{"compound": "AgGaSeS", "space_group": "I212121, No. 24", "method": "LDA", "ΔH_mix relative to AgGaS2 (I-42d) and AgGaSe2 (I-42d) [meV atom⁻¹]": 4.061}
{"compound": "Ag2Ga2SeS3", "space_group": "C2, No. 5", "method": "revTPSS", "remark": "doubtful: it includes the strain energy of another functional's geometry", "ΔH_mix relative to AgGaS2 (I-42d) and AgGaSe2 (I-42d) [meV atom⁻¹]": 2.436}